| Crystal | Symmetry | System | Method | Remark | Formation energy [eV] |
|---|---|---|---|---|---|
| CaZnPI | R3m | Ca_Zn (q = 0) center, 28-atom cell, from the pure elements | LDA | doubtful: it includes the strain energy of another functional's geometry | -2.59 |